DFT results

| Crystal | Symmetry | Case | Method | Remark | Surface energy [J/m2] | measured |
|---|---|---|---|---|---|---|
| orthorhombic YIrSi | Pnma | (010) slab, d_slab = 6.3 Å | HSEsol | doubtful: it includes the strain energy of another functional's geometry | 2.10 | - |
| orthorhombic Hf₄CN | Cmmm | (010) slab, d_slab = 11.3 Å | r²SCAN | - | 2.35 | - |
| monoclinic Sr₂Ag₂In | C2/c | (100) slab, d_slab = 5.1 Å | r²SCAN | - | 0.60 | - |
| trigonal Ti₂C | P-3m1 | (11-20) slab, d_slab = 9.1 Å | rev-vdW-DF2 | doubtful: it includes the strain energy of another functional's geometry | 2.82 | - |
| Mo | Pm-3n | (001) surface, 8.1 Å film | HSE06 | doubtful: it includes the strain energy of another functional's geometry | 3.15 | Mo (bcc, Im-3m): mean surface energy = 2.2 J/m² |
| SrNiCuSi | R3m | (11-20) surface, 8.1 Å film | PBEsol | - | 1.28 | - |
| Sc2In2GaN5 | Immm | (010) surface, 6.8 Å film | PBEsol | - | 0.99 | - |
| Ni | Fm-3m | (111) surface, 10.0 Å film | MEAM (force field) | - | 1.60 | Ni (Fm-3m): mean surface energy = 1.94 J/m² (at melting point, in vacuum, zero creep) |
| Li4SrAs2 | R-3m | (11-20) surface, 6.6 Å film | mBEEF | doubtful: it includes the strain energy of another functional's geometry | 0.86 | - |
| CoPt3Ni2 | C2/m | (100) surface, 6.5 Å film | HSE06 | doubtful: it includes the strain energy of another functional's geometry | 1.33 | - |
| monoclinic Ta₅Mo | C2/m | (100) slab, d_slab = 19.6 Å | PET-OMat-S (machine-learned potential) | - | 2.57 | - |
| rhombohedral Pt₂NiAl₄ | R-3m | (10-10) slab, d_slab = 4.8 Å | HSE06 | doubtful: it includes the strain energy of another functional's geometry | 1.71 | - |
| Cs2BeO2 | C2/m | (010) surface, 11.7 Å film | HSE06 | - | 0.14 | - |
| scheelite-type UGeO₄ | - | (001) slab, d_slab = 5.5 Å | MS-B86bl | doubtful: it includes the strain energy of another functional's geometry | 0.64 | - |
| orthorhombic Pt₂SnBi | Pmmn | (001) slab, d_slab = 14.8 Å | WC | doubtful: it includes the strain energy of another functional's geometry | 0.75 | - |
| monoclinic BaInGa₂Ge | C2 | (100) slab, d_slab = 7.2 Å | mBEEF | doubtful: it includes the strain energy of another functional's geometry | 0.47 | - |